Simulation summary

trigonal SrCa$_{2}$Se$_{3}$ in No. 164, cell parameters taken from SrCa$_{2}$S$_{3}$; DD-RSH-CAM; calculated minimum direct band gap 4.081 eV
Sc2BiO2 in I4/mmm; SevenNet-0 (machine-learned potential); K$_{0}$ 65 GPa
cristobalite-like BPO$_{4}$, at 12 GPa; DFT (PBEsol); calculated minimum direct band gap 8.516 eV
trigonal Sc$_{3}$GaAl$_{2}$N$_{6}$ in No. 164; DFT (PBEsol); formation energy -1.47 eV atom⁻¹
tetragonal MgZn$_{4}$Se$_{2}$Te$_{3}$ in No. 119, -1.2% strain applied along the [001] axis; hybrid DFT (HSE06); cell parameter a 4.288 Å; c-axis lattice parameter 29.57 Å; theoretical density 5.048 g/cm3; average nearest-neighbor distance ⟨d$_{NN}$⟩ 2.587 Å; minimum first-shell coordination distance d$_{min}$ of Mg 2.580 Å; first-shell Mg bond distance (max.) 2.580 Å
trigonal InAl$_{3}$Sb$_{2}$P$_{2}$ in No. 156; DFT (LDA) (remark: without LO-TO splitting); highest-frequency Γ mode without LO–TO splitting 433 cm⁻¹
monoclinic AgCdScSe$_{3}$ in No. 8; r²SCAN+D3(BJ)-ATM; effective mass of electrons 0.30 mₑ
trigonal NaSrTlCl$_{6}$ in No. 149; DFT (PBEsol); formation energy -1.56 eV atom⁻¹
tetragonal MgWRu$_{2}$ in No. 123; rSCAN (remark: doubtful: it includes the strain energy of another functional's geometry); formation energy -0.13 eV atom⁻¹
Ba2MgCrO6 in I4/mmm, on the lattice of Sr2MgCrO6; hybrid DFT (HSE06); calculated band gap 1.73 eV
tetragonal TiRh$_{2}$Ge$_{2}$ in No. 139, under biaxial strain of +3% in the (001) plane; DFT (r2SCAN); mean density of states in a window of roughly ±0.2 eV centred on E$_{F}$ 0.678 states/eV per atom; E$_{strained}$ − E$_{unstrained}$ 21.89 meV per atom; ⟨σ$_{∥}$⟩ (tension positive) 6.855 GPa
Ga2SeSTe in Cc; DFT (PBEsol); volume 26.7 Å³ per atom
orthorhombic MgZn$_{5}$Te$_{6}$ in No. 25; DFT (r2SCAN); cell parameter a 4.358 Å; unit-cell parameter b 13.12 Å; c-axis lattice parameter 6.173 Å; theoretical density 5.256 g/cm3; average nearest-neighbor distance ⟨d$_{NN}$⟩ 2.659 Å
cubic Cs$_{2}$NaInH$_{6}$ in No. 225, at 1.5 GPa; evGW@r²SCAN; calculated band gap 3.83 eV
trigonal CrTiAs$_{2}$ in No. 164, cell parameters taken from CrHfAs$_{2}$; r²SCAN+rVV10; net spin moment 0.00 μ_B/atom
rhombohedral Ag$_{2}$BaGeCl$_{6}$ in No. 146; DFT (r2SCAN); lowest zone-center optical phonon frequency (negative if imaginary) 34.93 cm⁻¹; direction-averaged optical dielectric constant 3.594; n$_{avg}$ (long-wavelength limit, mean over directions) 1.896; signed birefringence (n$_{ε}$ − n$_{ω}$) -0.044